Calculated properties

Formula	Space group	Case	Theory	Result
Cu2AgAsSe4	I-42m, #121	fixed AgCu2SbSe4 cell	DFT (r2SCAN)	elastic constant C33 62.64 GPa; elastic constant C44 28.10 GPa; Poisson's ratio (Hill average) 0.305; longitudinal speed of sound in a polycrystal 3.742 km/s; transverse speed of sound in a polycrystal 1.983 km/s; elastic Debye temperature 228.2 K
HfCrF6	I4/mmm, #139	FM	HSEsol	net moment 0.50 μB per atom